First-principles data

r²SCAN predicts that Ti2Hg2O (#164) has a volume per atom of 15.8 Å^3/atom.

r²SCAN gives DyGa3Te4 (#10) a volume per atom of 32.1 Å^3/atom.

r²SCAN+rVV10 gives InAsO4 (#63) a volume per atom of 12.9 Å^3/atom.

GGA-PBE gives Pt3Cd (Pmma) a volume per atom of 16.4 Å^3/atom.

r²SCAN+rVV10 predicts that Rb3Ag3As2 (R-3m) has a volume per atom of 29.1 Å^3/atom.

r²SCAN+rVV10 gives Ba3AsO (#62) a volume per atom of 29.4 Å^3/atom.

r²SCAN gives BeZrTe (#139) a volume per atom of 25.2 Å^3/atom.

r²SCAN predicts that GdNpO4 (#123) has a volume per atom of 12.8 Å^3/atom.